First-principles data

Compound  Symmetry  Method  Shear modulus [GPa]  Young's modulus [GPa]
rhombohedral GaLaTe2  R-3m, rhombohedral  r²SCAN  19  47
hexagonal BiAu  P6_3/mmc, hexagonal  r2SCAN+rVV10  18  52
δ-Al3Pd2  -  r²SCAN  74  189
tetragonal YInAs2O8  I-4m2, tetragonal  r²SCAN  60  157
monoclinic NbTiBi2NdO9  P2_1, monoclinic  r²SCAN  61  148
tetragonal TlAg6Te2  P4/mmm, tetragonal  r²SCAN  9  26
rhombohedral RuV3Ta2  R-3m, rhombohedral  r2SCAN+rVV10  97  256
Sc2ZrAg2Cd  P4/mmm  r²SCAN  34  91
orthorhombic Hf3N4 (hafnium(IV) nitride)  Cmcm, orthorhombic  r²SCAN  137  347
rhombohedral Ga2V5C3  R-3m, rhombohedral  LDA  152  371
orthorhombic Sn3Ta13  Amm2, orthorhombic  r²SCAN  64  173
Ca8PbZnFe6Si16O48  C2  r2SCAN+U  51  132
orthorhombic NiSr2Ge3  Fmmm, orthorhombic  r²SCAN  42  103
CaFe2O4-type strontium indate  -  r²SCAN  71  184
orthorhombic V4YGd3O16  C222, orthorhombic  r2SCAN+U  50  133
orthorhombic Cu3Ca2  Cmcm, orthorhombic  r²SCAN  21  55